KRbIn2As2O [Cm] by HSE06 hybrid DFT → d$_{min}$(K–first shell) 2.945 angstrom, maximum distance from K to its first-shell neighbors 2.945 angstrom
Ti$_{2}$PdNi$_{3}$Al$_{2}$ [P$\bar{4}$m2, #115], +4.5% shear strain between [001] and [100] by r2SCAN meta-GGA (remark: without LO-TO splitting) → highest optical phonon frequency at Γ 364 cm⁻¹